compound	case	method	remark	mean bond length in cation layer 1 (counted from the surface, mean of both faces) [Å]	mean bond length in cation layer 2 (counted from the surface, mean of both faces) [Å]	mean bond length in cation layer 3 (counted from the surface, mean of both faces) [Å]
unsupported (111) nanosheet comprising 5 cationic layers of m-HfO₂ (P21/c)	with 3 HCl taken up on each face per 49 Å² cell	r²SCAN+rVV10	not checked against measurements	2.163	2.122	2.124